ErFe₂Si₂ (I4/mmm, no. 139) was studied in r2SCAN, where its nearest neighbours (Si–Si) equals 2.36 Å, its nearest neighbours (Fe–Si) equals 2.39 Å and its nearest neighbours (Er–Si) equals 2.95 Å.
NaCo₂F₆ (C2/m, no. 12) was studied in r²SCAN+U, where its volume equals 12.6 Å³ per atom.